DFT results

## IrCp(CO)2 adsorbed on Ir(211) precovered with 7.7 O per nm², 1.82 nm² cell
rev-vdW-DF2 results
remark: an adsorbed state may be short-lived
shortest bond from adsorbate Ir to surface Ir: 2.72 Å
shortest C-Ir distance (adsorbate C, surface Ir): 1.99 Å
maximum Ir–C bond distance in the adsorbate: 2.17 Å
length of the longest C-C bond within the adsorbed species: 1.49 Å
maximum C–O bond distance in the adsorbate: 1.18 Å